monoclinic Al₄Te₃SSe₂ (Cm, no. 8) | r²SCAN | mass per unit volume: 3.549 g/cm³ | nearest-neighbor distance averaged over all atoms: 2.421 Å | lattice parameter a: 13.29 Å | b: 7.421 Å | length of lattice vector c: 7.340 Å | conventional unit cell angle β: 118.4 °
orthorhombic Cu₂MnZrS₄ (Fmm2, no. 42), cadmium on the copper site, sublattice concentration 1/8 | PBEsol | lattice parameter a: 7.655 Å | b: 7.656 Å | length of lattice vector c: 10.60 Å | average nearest-neighbor distance at the 4-coordinate dopant site: 2.525 Å | relative change in volume per atom: 0.037 %
monoclinic Au₄InSb (P2/c, no. 13), nickel on the gold site (site 1 of 2), sublattice concentration 1/16 | PET-OMat-S (machine-learned potential) | substitutional energy: 0.23 eV
orthorhombic Cs₂Zn₃S₄ (Ibam, no. 72) | DD-r2SCANH | theoretical widest gap in the density of states around E_F: 4.964 eV | theoretical energy gap between occupied and unoccupied states: 4.964 eV
monoclinic Ga₂Al₂AsSb₃ (Cm, no. 8), neutral arsenic-on-antimony antisite defect (site 5 of 6), 48-atom supercell, referenced to the pure elements | optPBE-vdW (remark: doubtful: it includes the strain energy of another functional's geometry) | defect formation energy: -0.54 eV
SrThCl6 (R-3), (10-10) surface, 5.9 Å film | SOGGA | theoretical bandgap energy: 4.19 eV
hexagonal CeNi₂Al₃ (P6/mmm, no. 191), neutral vacant cerium site, 36-atom supercell | PBEsol | density of states within about 0.4 eV of the Fermi energy: 1.449 states/eV per atom
orthorhombic Ca₃VN₃(001) surface (Cmcm, no. 63), 5.0 Å thick film | r²SCAN | theoretical min. direct gap: 1.124 eV